Simulation summary

1. α-cristobalite SiO<sub>2</sub>(101) with a single-silanol density of 4.9 nm⁻², band of the bend of OH bonded to Si (mixed with the Si-O stretch of OH bonded to Si; motion of the slab's own bonds; the lower in wavenumber of 2 such; one mode per cell) at the reacting site before the step O-SiMe3* + Sn(NMe2)4 → O-Sn(NMe2)3* + SiMe3(NMe2) (earlier: SiMe3(NMe2) binds at O-H and loses NMe2 as HNMe2), cell covering 1.6 square nanometres: r²SCAN+rVV10 (remark: not checked against measurements) infrared intensity per cell for polarization perpendicular to the surface 1.8 km/mol